Computed values

When Ru substituting for Hf in Hf2Ge in I4/mcm (1 in 16) is calculated with OFR2, the electronic DOS in a window of about ±0.4 eV centered on the Fermi energy is 0.500 states/eV per atom. When Zr12PdIn3 in P4/mmm is calculated with BLYP, the electronic DOS in a window of about ±0.4 eV centered on the Fermi energy is 1.078 states/eV per atom.